FeC4O4 (Ibam, orthorhombic) by LDA+U => calculated band gap 2.27 eV
Li2TaNbO6 (Imm2) by DFT (PBEsol) => lowest optical phonon at the zone centre (negative if imaginary) -133.1 cm⁻¹, mean electronic relative permittivity 4.718, long-wavelength refractive index (mean over directions) 2.172